Compound & Space group & System & Method & Remark & Principal HFCC A(⁷³Ge), smallest in magnitude [MHz] & Germanium-73 hyperfine tensor eigenvalue with the middle absolute value [MHz] & ⁷³Ge A-tensor eigenvalue of largest magnitude [MHz] \\
\hline
zinc-blende SiGe & F-43m & P on Ge's site next to interstitial O, an ordered alloy, charge 0, spin 1/2, about Cs symmetry, nucleus: Ge with 4 Si at 2.40 to 2.41 Å, 7.86 Å from the atom with the most spin, mean of 4 alike & HSE06 & this charge is never the stable one; probably depends on the cell's size; sensitive to the k-mesh; rough, as it's sensitive to the k-mesh; the isotropic part lacks core polarization & -12.0 & -12.3 & -12.8 \\